Simulation summary

| compound | symmetry | system | method | remark | result | observed |
|---|---|---|---|---|---|---|
| BiNbO4 | P2/c | - | r2SCAN | - | unit-cell edge length a 5.261 Å; b-axis length 5.635 Å; c lattice constant 5.384 Å; density ρ 7.656 g cm⁻³; mean nearest-neighbour distance 1.996 Å; angle β between the conventional lattice vectors a and c 96.07 degrees | BiNbO4 (phase not stated): density = 7.297 g/cm³ (from XRD lattice parameters) |
| C8H18N2Te4 | C2/m, no. 12 | - | rVV10 | - | hole conductivity effective mass (directional harmonic mean) 1.152 m0 | - |
| C8H32N4O16P4 | I-4, no. 82 | - | SevenNet-l3i5+D3(BJ) (machine-learned potential) | - | average volume per atom 9 Å³ per atom | - |
| ScInN2 | P3m1, no. 156 | -3.6% [0001] uniaxial strain | WC | - | calculated electronic band gap 0.8 eV | - |
| La2Ni3MnSn4 | P-4m2, no. 115 | - | r2SCAN | not the ground state | density ρ 7.744 g cm⁻³; mean nearest-neighbour distance 2.742 Å; unit-cell edge length a 4.455 Å; c lattice constant 10.63 Å; average distance from the Sn site to the atoms in its nearest-neighbour shell 2.615 Å | - |
| Ge3SiC2 | Imm2, no. 44 | - | PBEsol | - | density of states N(E) averaged over approximately EF ± 0.2 eV 0.244 states/eV per atom | - |
| TaSiSe2 | P63/mmc, no. 194 | - | BEEF-vdW | - | calculated electronic band gap 0.0 eV | - |
| CrPt4Ni3 | I4/mmm, no. 139 | - | r2SCAN | - | density of states N(E) averaged over approximately EF ± 0.2 eV 0.943 states/eV per atom; near-EF spin polarization -39.34 %; largest atomic spin magnetic moment 2.875 Bohr magnetons | - |
| HgZn4Se4Te | R3m, no. 160 | - | r2SCAN | - | density ρ 6.001 g cm⁻³; mean nearest-neighbour distance 2.497 Å; unit-cell edge length a 4.116 Å; c lattice constant 51.25 Å; Hg-site bond length averaged over the 4 nearest neighbours 2.729 Å | - |
| PdAuAg2Si6 | P2, no. 3 | - | SCAN+rVV10 | doubtful: it includes the strain energy of another functional's geometry | heat of formation 0.2 eV/atom | - |
| Ni6CuAgGa4 | I4/mmm | - | PBEsol | - | average volume per atom 12 Å³ per atom | - |
| HfZrNb2O8 | Cm, no. 8 | - | SevenNet-0 (machine-learned potential) | - | lowest optical-branch frequency at the BZ center (negative for an imaginary mode) -55.63 cm⁻¹ | - |
| Li5SbO5 | C2/m | on the lattice of Li5BiO5 | HSE06+BSE | - | lowest direct exciton binding energy 1.114 eV; refractive index at 589 nm including excitonic effects 1.887 | - |
| cadmium metaborate (CdB2O4) | I4/m, no. 87 | -2.4% [001] uniaxial strain | LDA | - | hole conductivity effective mass (directional harmonic mean) 1.408 m0; E_strained − E_unstrained 7.536 meV/atom; tension-positive uniaxial stress -10.70 GPa | - |
| Cs2HfF4Br2 | C2/m, no. 12 | - | r2SCAN | - | unit-cell edge length a 14.37 Å; b-axis length 6.434 Å; c lattice constant 5.509 Å; density ρ 4.438 g cm⁻³; mean nearest-neighbour distance 2.359 Å; angle β between the conventional lattice vectors a and c 91.97 degrees | - |
| BiAlF6 | R-3, no. 148 | - | HSE06 | - | calculated electronic band gap 7.1 eV | - |
| MgMnSe2 | P-4m2, no. 115 | external pressure of 1.5 GPa | PBEsol+SOC | - | largest atomic spin magnetic moment 4.258 Bohr magnetons; max. abs. orbital moment on a single atom 0.012 Bohr magnetons | - |
| half-Heusler TiNiGe | F-43m | - | SevenNet-l3i5 (machine-learned potential) | - | lowest optical-branch frequency at the BZ center (negative for an imaginary mode) 234.1 cm⁻¹ | - |
| Fe2Co7Pt3 | Cm, no. 8 | -1% (001) biaxial strain | HSE06 | - | net magnetization 1.8 μB/atom | - |
| NbMoCo | Cm, no. 8 | external pressure of 5 GPa | HSE06 | - | density of states N(E) averaged over approximately EF ± 0.4 eV 0.619 states/eV per atom | - |
| C6H10O6 | C2, no. 5 | - | ωB97X | - | calculated direct gap Eg,dir 11.62 eV | - |
| rhombohedral LaNiO3 | - | -1.5% (0001) biaxial strain | r2SCAN | - | density of states N(E) averaged over approximately EF ± 0.2 eV 0.278 states/eV per atom; E_strained − E_unstrained 5.185 meV/atom; half-trace of the in-plane stress tensor (compression negative) -5.090 GPa | - |
| IrB2 | Pmmn | at 10 GPa | WC | - | density of states N(E) averaged over approximately EF ± 0.2 eV 0.264 states/eV per atom | - |
| Rb2TaBr6 | Fm-3m, no. 225 | lattice parameters set to Cs2TaBr6 values | r2SCAN | - | Poisson's ratio (Voigt–Reuss–Hill average) 0.245; polycrystalline longitudinal elastic wave velocity vl 1.845 km s⁻¹; S-wave velocity of the polycrystalline material 1.072 km s⁻¹; Debye temperature (elastic) 107.8 K | - |